Computed values

| Crystal | Functional | Result |
|---|---|---|
| rhombohedral NaInSe2(10-11) with a hexagonal gallium(II) sulfide (0001) overlayer, coincidence cell 2 | r2SCAN+rVV10 | work of separation 0.220 J m-2; shortest distance across the interface 3.06 Å; interfacial dipole 0.0823 eV |
| Ruddlesden-Popper Ba2ZrS4(001) grown on rhombohedral chromium triiodide (0001) | r2SCAN+rVV10 with HSE06 band edges | valence band offset ΔEv (positive if lower in the substrate) 0.602 eV; conduction band offset ΔEc (positive if lower in the substrate) 0.485 eV |
| I4/mmm Rb2HgO2(110) on P42/mnm SnO2(101) | r2SCAN+rVV10 | work of separation 1.25 J m-2; shortest distance across the interface 2.20 Å; interfacial dipole -3.13 eV |
| R-3m KLuS2(0001) on I-42d CuAlSe2(101), fit 2 | r2SCAN+rVV10 | work of separation 0.249 J m-2; shortest distance across the interface 3.16 Å; interfacial dipole -2.56 eV |